Compound & Space group & System & Method & Volume [Å³/atom] \\
\hline
SbTe₄ & P4/mcc & +0.8% biaxial strain in the (001) plane & GGA-PBEsol & 31 \\
ordered Ge₀.₂₅Si₀.₇₅ & Pmn2₁ & -1.5% biaxial strain in the (001) plane & MACE-MPA-0 (machine-learned potential) & 21 \\